Simulation summary

1. Ta5Ru3 (space group P4/mmm), Nb substituting for Ta (site 3 of 3), 1 in 20: r2SCAN meta-GGA D(E) averaged from about 0.4 eV below to about 0.4 eV above E_F 0.946 states/eV per atom
2. D03 Cu3Al, Ti_Al defect, substitution level 1/8: MS-B86bl D(E) averaged from about 0.4 eV below to about 0.4 eV above E_F 0.371 states/eV per atom
3. Ca2Pt3Sn (space group R-3m), Au substituting for Pt, 1 in 12: r2SCAN+rVV10 D(E) averaged from about 0.4 eV below to about 0.4 eV above E_F 0.421 states/eV per atom
4. Sc2Co3Al (space group R-3m), Cd_Al defect, substitution level 1/4: v2-sregTM (remark: doubtful: the cells may be in different spin or electronic states, so their differences needn't come from the stated change) D(E) averaged from about 0.4 eV below to about 0.4 eV above E_F 0.957 states/eV per atom
5. ScHfCo2 (space group P4/mmm), V_Hf^0 defect, calculated in a cell of 32 atoms: r2SCAN meta-GGA D(E) averaged from about 0.4 eV below to about 0.4 eV above E_F 0.478 states/eV per atom, near-E_F spin polarization 11.06 %, total spin moment per cell 6.643 μ_B, maximum atom-resolved spin moment 1.144 μ_B
6. LaCu4Si2 (space group P2/m): r2SCAN meta-GGA D(E) averaged from about 0.4 eV below to about 0.4 eV above E_F 0.326 states/eV per atom
7. YAgCuIn (space group F-43m): r2SCAN+D3(BJ)-ATM D(E) averaged from about 0.4 eV below to about 0.4 eV above E_F 0.338 states/eV per atom
8. TaRhNi2 (space group Amm2): AM05 D(E) averaged from about 0.4 eV below to about 0.4 eV above E_F 0.488 states/eV per atom
9. ordered Hf0.875Ti0.125C (space group C2/m), Sc_Hf defect (site 4 of 4), 14.3% Sc doping: DFT-LDA D(E) averaged from about 0.4 eV below to about 0.4 eV above E_F 0.195 states/eV per atom
10. Nb3Mn7FeIn (space group P3m1): r2SCAN+SOC D(E) averaged from about 0.4 eV below to about 0.4 eV above E_F 1.175 states/eV per atom
11. ScPtAl (space group Pnma), neutral Sc-on-Pt antisite, 24-atom cell: HSE06 hybrid DFT D(E) averaged from about 0.4 eV below to about 0.4 eV above E_F 0.430 states/eV per atom
12. TaIrAl2 (space group P4/mmm), Pb_Al defect, substitution level 1/16: GGA-PBEsol D(E) averaged from about 0.4 eV below to about 0.4 eV above E_F 0.300 states/eV per atom